r2SCAN meta-GGA predicts that KO₃Cl in Pnma, No. 62 (+6.75% shear strain between [001] and [100]) has an energy relative to the unstrained structure of 1.860 meV atom⁻¹ and a shearing stress of 0.517 GPa.
CHGNet 0.3.0 (machine-learned potential) gives a two-dimensional (2D) nanosheet of titanium ditelluride (TiTe₂) (+1.2% biaxial strain in its plane) an energy relative to the unstrained structure of 0.620 meV atom⁻¹ and an average in-plane stress (tensile positive) of 0.118 N/m.
DFT (PBEsol) predicts that a two-dimensional (2D) nanosheet of ordered WSe₀.₅Te₁.₅ (-0.75% biaxial strain in its plane) has an energy relative to the unstrained structure of 2.016 meV atom⁻¹ and an average in-plane stress (tensile positive) of -1.118 N/m.
PET-MAD-S 1.6 (machine-learned potential) predicts that a two-dimensional (2D) nanosheet of PtNiO₄ (+4% biaxial strain in its plane) has an energy relative to the unstrained structure of 34.87 meV atom⁻¹ and an average in-plane stress (tensile positive) of 5.264 N/m.
DFT (PBE) predicts that karrooite (MgTi2O5) in Cmcm (+1.5% biaxial strain in the (001) plane) has an energy relative to the unstrained structure of 5.308 meV atom⁻¹ and a direction-averaged in-plane stress σip (positive for tension) of 5.041 GPa.
rigid-ion Morse (force field) predicts that MgZnSi2O6 in C2/c (+2.25% shear strain between [100] and [010]) has an energy relative to the unstrained structure of 0.824 meV atom⁻¹ and a shearing stress of 1.054 GPa.
EAM (force field) gives NiCo₂Fe₃ in Cmmm, No. 65 (+3% uniaxial strain along [100], other dimensions held) (remark: doubtful: it relaxed to a cell whose proportions differ from the given one's by over 8%) an energy relative to the unstrained structure of 8.874 meV atom⁻¹ and an applied uniaxial stress (σ > 0 for tension) of 8.056 GPa.
PET-OMAD-S (machine-learned potential) predicts that Ni₃CoSi₈ in Pmmm, No. 47 (+2% biaxial strain in the (001) plane) has an energy relative to the unstrained structure of 8.399 meV atom⁻¹ and a direction-averaged in-plane stress σip (positive for tension) of 5.099 GPa.
PET-OMAD-S (machine-learned potential) predicts that Cu₃In₂YO₆ in C2/m, No. 12 (+2.4% uniaxial strain along [001]) has an energy relative to the unstrained structure of 2.972 meV atom⁻¹ and an applied uniaxial stress (σ > 0 for tension) of 3.019 GPa.
DFT (PBEsol) predicts that hexagonal cadmium sulfide (+3% uniaxial strain along [11-20]) has an energy relative to the unstrained structure of 3.232 meV atom⁻¹ and an applied uniaxial stress (σ > 0 for tension) of 1.466 GPa.
SevenNet-l3i5 (machine-learned potential) gives Co2PdNi2 in R-3m (+2% biaxial strain in the (0001) plane, other dimensions held) an energy relative to the unstrained structure of 12.51 meV atom⁻¹ and a direction-averaged in-plane stress σip (positive for tension) of 7.993 GPa.
PET-OMAD-S (machine-learned potential) gives Sn₂Cu₃Ag₃ in Pm, No. 6 (+3% biaxial strain in the (001) plane) an energy relative to the unstrained structure of 11.51 meV atom⁻¹ and a direction-averaged in-plane stress σip (positive for tension) of 3.617 GPa.
PET-MAD-S 1.6 (machine-learned potential) predicts that Al₂NAs in Pmn2₁, No. 31 (+1% uniaxial strain along [100]) has an energy relative to the unstrained structure of 0.709 meV atom⁻¹ and an applied uniaxial stress (σ > 0 for tension) of 1.430 GPa.
DFT-LDA gives ScAlN2 in C2/m (+1.6% biaxial strain in the (010) plane) an energy relative to the unstrained structure of 8.348 meV atom⁻¹ and a direction-averaged in-plane stress σip (positive for tension) of 8.452 GPa.
GFN1-xTB (tight binding) gives Bi₆Te₅Se in P3m1, No. 156 (-3% biaxial strain in the (0001) plane) an energy relative to the unstrained structure of 9.205 meV atom⁻¹ and a direction-averaged in-plane stress σip (positive for tension) of -1.642 GPa.
PET-MAD-S 1.6 (machine-learned potential) gives HgSn₂SeTe₂ in P3̄m1, No. 164 (-1.5% biaxial strain in the (0001) plane) an energy relative to the unstrained structure of 2.723 meV atom⁻¹ and a direction-averaged in-plane stress σip (positive for tension) of -1.006 GPa.
PET-OMat-S (machine-learned potential) predicts that ordered Hf₀.₂₅Ti₀.₇₅O₂ in Cmmm, No. 65 (+3% biaxial strain in the (010) plane) has an energy relative to the unstrained structure of 33.55 meV atom⁻¹ and a direction-averaged in-plane stress σip (positive for tension) of 15.01 GPa.
r2SCAN meta-GGA gives ordered In₀.₂₅Ga₀.₅Al₀.₂₅Sb in Pmm2, No. 25 (-1.6% biaxial strain in the (001) plane) an energy relative to the unstrained structure of 4.155 meV atom⁻¹ and a direction-averaged in-plane stress σip (positive for tension) of -1.391 GPa.
MACE-MPA-0 (machine-learned potential) gives Cu₄YLi in F4̄3m, No. 216 (-2.25% uniaxial strain along [110], other dimensions held) an energy relative to the unstrained structure of 3.054 meV atom⁻¹ and an applied uniaxial stress (σ > 0 for tension) of -2.857 GPa.
MACE-MPA-0+D3(BJ) (machine-learned potential) predicts that Ti₂ZrPb₃O₉ in Pm, No. 6 (+2.4% biaxial strain in the (001) plane) has an energy relative to the unstrained structure of 8.746 meV atom⁻¹ and a direction-averaged in-plane stress σip (positive for tension) of 4.194 GPa.
DFT-LDA gives In3BAs4 in Pm (+3% uniaxial strain along [010]) an energy relative to the unstrained structure of 4.946 meV atom⁻¹ and an applied uniaxial stress (σ > 0 for tension) of 2.206 GPa.
Tersoff (force field) predicts that ordered Ge₀.₉₃₇₅Si₀.₀₆₂₅ in P3m1, No. 156 (+1.2% biaxial strain in the (0001) plane) has an energy relative to the unstrained structure of 3.556 meV atom⁻¹ and a direction-averaged in-plane stress σip (positive for tension) of 2.109 GPa.
PET-MAD-S 1.6 (machine-learned potential) predicts that Mo₂WZrN₄ in P2/m, No. 10 (+3% uniaxial strain along [010]) has an energy relative to the unstrained structure of 9.251 meV atom⁻¹ and an applied uniaxial stress (σ > 0 for tension) of 9.417 GPa.
Stillinger-Weber (force field) predicts that 10H-zinc sulfide (+1.6% biaxial strain in the (10-10) plane) has an energy relative to the unstrained structure of 2.882 meV atom⁻¹ and a direction-averaged in-plane stress σip (positive for tension) of 1.437 GPa.